PET-OMAD-S (machine-learned potential) predicts that Ru₂PtGa₃ (space group P4/mmm) has a lowest zone-centre optic mode frequency (negative when imaginary) of 66.33 cm⁻¹. GGA-PBEsol predicts that TiNb₂B₂ (space group P4/mbm) has a lowest zone-centre optic mode frequency (negative when imaginary) of 174.0 cm⁻¹. GGA-PBEsol predicts that SrCa₂Cu₉ (space group C2/m) (remark: doubtful: it relaxed to a cell whose proportions differ from the given one's by over 8%) has a lowest zone-centre optic mode frequency (negative when imaginary) of 86.73 cm⁻¹. PET-MAD-S 1.6 (machine-learned potential) predicts that ScSnTe (space group P4/nmm) has a lowest zone-centre optic mode frequency (negative when imaginary) of 52.63 cm⁻¹. GGA-PBEsol predicts that Hf₂MnB₂ (space group P4/mbm) has a lowest zone-centre optic mode frequency (negative when imaginary) of 88.85 cm⁻¹. EAM (force field) gives Mo2Al (space group P-3m1) a lowest zone-centre optic mode frequency (negative when imaginary) of 129.1 cm⁻¹. r²SCAN+D3(BJ) predicts that Sb₂Te₅ (space group C2/m) has a lowest zone-centre optic mode frequency (negative when imaginary) of 36.60 cm⁻¹. PET-MAD-S 1.6 (machine-learned potential) predicts that TiTa₂Nb₆ (space group C2/m) has a lowest zone-centre optic mode frequency (negative when imaginary) of 72.27 cm⁻¹. MACE-MPA-0 (machine-learned potential) predicts that NaAg₂AsO₄ (space group I4̄2m) has a lowest zone-centre optic mode frequency (negative when imaginary) of 37.56 cm⁻¹. GGA-PBEsol predicts that PbSn5Te6 (space group C2/m) has a lowest zone-centre optic mode frequency (negative when imaginary) of 32.62 cm⁻¹. MACE-MPA-0 (machine-learned potential) predicts that Y6AsSb5 (space group C2/m) has a lowest zone-centre optic mode frequency (negative when imaginary) of 68.50 cm⁻¹. GGA-PBEsol gives FeBi2HfO6 (space group P21/c) a lowest zone-centre optic mode frequency (negative when imaginary) of 52.38 cm⁻¹. PET-OMat-S (machine-learned potential) predicts that Fe7GaAl4 (space group P-3m1) has a lowest zone-centre optic mode frequency (negative when imaginary) of 89.51 cm⁻¹. GGA-PBEsol gives SrOs₂O₆ (space group P3̄1m) a lowest zone-centre optic mode frequency (negative when imaginary) of 103.4 cm⁻¹. PET-OMat-S (machine-learned potential) predicts that YTi₂Ga₂ (space group I4/mmm) has a lowest zone-centre optic mode frequency (negative when imaginary) of 118.8 cm⁻¹. SevenNet-0 (machine-learned potential) predicts that K₂IrO₄ (space group C2/m) has a lowest zone-centre optic mode frequency (negative when imaginary) of 43.39 cm⁻¹. PET-MAD-S 1.6 (machine-learned potential) gives MgPb₂S₃ (space group P3̄m1) a lowest zone-centre optic mode frequency (negative when imaginary) of 45.10 cm⁻¹. PET-OMat-S (machine-learned potential) gives In₅PAs₂Sb₂ (space group Imm2) a lowest zone-centre optic mode frequency (negative when imaginary) of 38.21 cm⁻¹. GGA-PBEsol gives Co₂Cu₂Al (space group R3̄m) a lowest zone-centre optic mode frequency (negative when imaginary) of 87.90 cm⁻¹.